DFT results

[ωB97M-V//ωB97X-D3(BJ)] gaseous Mo(SiCl3)Br3 (remark: the singlet is spin-contaminated, so the true gap may be twice this): singlet–triplet splitting E(S) − E(T) = 37.3 kJ/mol
[PW6B95-D3(BJ)//ωB97X-D3(BJ)] gaseous Ni(tmeda)(C2H5)Cl, tmeda: tetramethylethylenediamine (remark: a ground state's spin is unsure): singlet–triplet splitting E(S) − E(T) = -2.2 kJ/mol
[r2SCAN-D4//ωB97X-D3(BJ)] gaseous MoClF3 (remark: the singlet is spin-contaminated, so the true gap may be twice this): singlet–triplet splitting E(S) − E(T) = 46.5 kJ/mol